Formula; Case; Theory; Remark; Result
Si(111), with one H on each top Si atom; etch step (*Si)3SiBr + HF(g) → (*Si)2SiBrF + *SiH (HF breaking the Si-Si back bond), 1.15 nm² cell; rev-vdW-DF2//r2SCAN+rVV10; not checked against measurements; adsorption energy E_ads before reaction (negative = exothermic) -0.22 eV
α-cristobalite SiO2(101) surface with a single-silanol density of 4.9 nm⁻²; "reaction O-SiMe3* + WF6 → O-WF5* + SiMe3F (inhibitor's displacement; following O-H* + SiMe3(NMe2) → O-SiMe3* + HNMe2; the grafted Si is bonded to one O of the surface), A = 1.63 nm² per surface cell"; r2SCAN+rVV10; not checked against measurements; "E_ads before reaction (negative = bound) -0.43 eV; ΔE_rxn from the separated reactants to the separated products -0.25 eV; E(adsorbed products) − E(separated reactants), before desorption -0.79 eV; E_des of the gaseous product 0.54 eV"
non-crystalline HfO2 with 6.7 F atoms per square nanometre; ligand transfer F* + In(CH3)3 → CH3* + InF(CH3)2, which hands CH3 to a top Hf atom (originally bonded to 5 F and 1 O), surface area of 1.19 nm² per cell; ωB97M-V//r2SCAN+rVV10; "not checked against measurements; one patch of a glass that a learned potential made; the surface is metastable, as it has a lower form"; "E_ads before reaction (negative = bound) -1.10 eV; energy of the adsorbed products relative to the separated reactants, before desorption -0.51 eV; net reaction energy including product desorption, relative to the separated reactants, for the lowest-energy surface form found 1.02 eV"
(0001) surface of AlN, hydrogen-terminated away from the reaction site; "reaction NH3(g) + Cl* → NH2* + HCl(g) (exchange with a surface group; the molecule's H atom bonds to the surface group's Cl atom, and the rest of the molecule stays on the surface) at a surface Al atom, three-quarters of the surface atoms H-terminated, an adjacent Al among them, A = 1.00 nm² per cell"; HSE06-D3(BJ)//r2SCAN+rVV10; not checked against measurements; "E_ads before reaction (negative = bound) -2.80 eV; ΔE_rxn from the separated reactants to the separated products 0.13 eV"
otherwise H-terminated 4H-SiC(000-1); "reaction H2(g) + Cl* → H* + HCl(g) (exchange with a surface group; the two bonds swap partners) at a surface C atom, neighbouring C atom carrying H, lateral cell area 0.98 nm²"; HSE06-D3(BJ)//r2SCAN+rVV10; not checked against measurements; "E_ads before reaction (negative = bound) -0.07 eV; ΔE_rxn from the separated reactants to the separated products -0.70 eV; E(adsorbed products) − E(separated reactants), before desorption -0.90 eV; E_des of the gaseous product 0.20 eV"
Si0.5Ge0.5(100)-(2×1) with one F per dimer atom; etch step F2(g) → F (on a further Ge and a further Si) + F (on the site's own Si), with the surface's Ge-Si parted (the first reaction of F2 near the Si-Ge dimer bond of (*Ge)2(*GeF)SiF), bonded neighbors of one Ge in the initial state: F (1.74 Å), Si (2.40 Å), Si (2.41 Å), Si (2.46 Å), lateral cell area 1.22 nm²; RPBE//r2SCAN+rVV10; "not checked against measurements; one random arrangement of the alloy"; "E_ads before reaction (negative = bound) 0.20 eV; reaction energy with the separated reactants as the zero of energy -6.00 eV"
HfF4(100) facet; ligand transfer F* + AlCl(CH3)2 → Cl* + AlF(CH3)2, which hands Cl to a top Hf atom (originally bonded to 6 F), surface area of 1.52 nm² per cell; HSE06-D3(BJ)//r2SCAN+rVV10; not checked against measurements; "E_ads before reaction (negative = bound) -1.74 eV; ΔE_rxn (separated reactants → separated products) 0.00 eV; energy of the adsorbed products relative to the separated reactants, before desorption -1.69 eV; desorption energy (E_des) of the gas-phase product 1.69 eV"
GaN(0001), with OH on three in four of the top Ga atoms and H2O on the rest; reaction O-H* + MoO2Cl2 → O-MoO2Cl* + HCl (first ligand exchange), A = 1.05 nm² per surface cell; rev-vdW-DF2//r2SCAN+rVV10; "not checked against measurements; other bonds change too; the polar slab has an unscreened field"; "E_ads before reaction (negative = bound) -0.93 eV; ΔE_rxn from the separated reactants to the separated products -0.04 eV; E(adsorbed products) − E(separated reactants), before desorption -0.40 eV; E_des of the gaseous product 0.36 eV"
hydroxylated bixbyite In2O3(111), OH_br density = 3.4 nm⁻² (br = bridging); reaction OH* + EtSH → SEt* + H2O (surface group's replacement), A = 1.78 nm² per surface cell; ωB97M-V//r2SCAN+rVV10; not checked against measurements; "E_ads before reaction (negative = bound) -0.84 eV; ΔE_rxn from the separated reactants to the separated products -0.67 eV; E(adsorbed products) − E(separated reactants), before desorption -1.41 eV; E_des of the gaseous product 0.73 eV"
clean GaAs(001)-β2(2×4); reaction Ga(C2H5)3(g) → Ga(C2H5)2* + C2H5* (dissociative adsorption) at the two atoms of one dimer (bare As and bare As), the dimer is a top one, 2.55 nm² cell; r2SCAN+rVV10; not checked against measurements; "E_ads before reaction (negative = bound) -0.93 eV; reaction energy with the separated reactants as the zero of energy, to the product -1.69 eV"
OH/NH-terminated β-Si3N4(0001) (6.0 OH/nm², 6.0 NH/nm²); "etch step (*N)SiF3 + HF(g) → *NH + SiF4(g) (HF breaking the last Si-N back bond; once the site has reacted with 2 HF), simulation cell of 1.50 nm²"; rev-vdW-DF2//r2SCAN+rVV10; "not checked against measurements; the reference surface relaxed to a lower form; the surface is metastable, as it has a lower form"; "adsorption energy E_ads before reaction (negative = exothermic) -0.63 eV; ΔE (separated reactants → separated products) -0.73 eV; reaction energy ΔEr (free reactants to adsorbed products, desorption excluded) -0.94 eV; desorption energy of the gas-phase product 0.21 eV"
InP (001) (clean, 2x4 mixed-dimer reconstruction); "reaction Ga(C2H5)3(g) → Ga(C2H5)2* + C2H5* (dissociative adsorption; Ga(C2H5)2 goes to the P atom and C2H5 to the In atom) at the two atoms of one dimer (bare In and bare P), A = 2.77 nm² per surface cell"; rev-vdW-DF2//r2SCAN+rVV10; not checked against measurements; "E_ads before reaction (negative = bound) -0.92 eV; reaction energy with the separated reactants as the zero of energy, to the product -1.21 eV"
Ge(110):H (1 H per top Ge); etch step (*Ge)(*GeH)2GeH + NH3(g) → (*Ge)(*GeH)GeH(NH2) + *GeH2 (NH3 breaking the Ge-Ge chain bond), simulation cell of 1.36 nm²; HSE06-D3(BJ)//r2SCAN+rVV10 with a ωB97M-V cluster correction; not checked against measurements; "adsorption energy E_ads before reaction (negative = exothermic) -0.17 eV; product energy minus the sum of the isolated reactant energies 1.16 eV"
otherwise H-terminated Si0.75Ge0.25(001)-(2×1), coherently strained to Si (−1.0% strain); reaction Ge2H6(g) → GeH3* + GeH3* (dissociative adsorption) at the two atoms of one dimer (bare Ge and bare Ge), A = 2.36 nm² per surface cell; HSE06-D3(BJ)//r2SCAN+rVV10 with a ωB97M-V cluster correction; "not checked against measurements; one random arrangement of the alloy"; E_ads before reaction (negative = bound) -0.63 eV